Hole transport in alpha-GaGeTe was studied in r2SCAN with spin–orbit coupling (remark: The undoped crystal's own electrons and holes change the coefficient by 10 μV/K or more up to 10¹⁸ per cm³ at 600 K and up to 10¹⁹ at 900 K, and the second set's often at heavier doping and lower temperature too. Those values, of which some even have their sign reversed, hang on the gap, and on giving electrons and holes the same relaxation time. r2SCAN usually makes a gap too narrow. HSE06 gives these bands a gap of 0.80 eV), where its maximum PF/τ at 300 K equals 2.9 ×10¹⁰ W/(m K² s), its maximum PF/τ at 600 K equals 8.0 ×10¹⁰ W/(m K² s) and its maximum PF/τ at 900 K equals 14 ×10¹⁰ W/(m K² s).
Electrons in Pt2TeSe3 in C2/m was studied in HSE06 with spin–orbit coupling, where its maximum PF/τ at 300 K equals 14 ×10¹⁰ W/(m K² s), its maximum PF/τ at 600 K equals 41 ×10¹⁰ W/(m K² s) and its maximum PF/τ at 900 K equals 66 ×10¹⁰ W/(m K² s).
Holes in HfTi2N4 in Cmcm was studied in r2SCAN with spin–orbit coupling (remark: The undoped crystal's own electrons and holes change the coefficient by 10 μV/K or more up to 10²¹ per cm³ at 300 K, up to 10²¹ at 600 K and up to 10²¹ at 900 K, and the second set's often at heavier doping and lower temperature too. Those values hang on the overlap, and on giving electrons and holes the same relaxation time. r2SCAN can close a real gap. HSE06 gives these bands no gap), where its maximum PF/τ at 300 K equals 0.78 ×10¹⁰ W/(m K² s), its maximum PF/τ at 600 K equals 4.3 ×10¹⁰ W/(m K² s) and its maximum PF/τ at 900 K equals 8.5 ×10¹⁰ W/(m K² s).
Electron carriers in orthorhombic BiCuZrS4 in Imma was studied in r2SCAN with spin–orbit coupling (remark: The undoped crystal's own electrons and holes change the coefficient by 10 μV/K or more up to 10¹⁸ per cm³ at 600 K and up to 10¹⁹ at 900 K, and the second set's often at heavier doping and lower temperature too. Those values hang on the gap, and on giving electrons and holes the same relaxation time. r2SCAN usually makes a gap too narrow. HSE06 gives these bands a gap of 0.87 eV), where its maximum PF/τ at 300 K equals 4.9 ×10¹⁰ W/(m K² s), its maximum PF/τ at 600 K equals 13 ×10¹⁰ W/(m K² s) and its maximum PF/τ at 900 K equals 22 ×10¹⁰ W/(m K² s).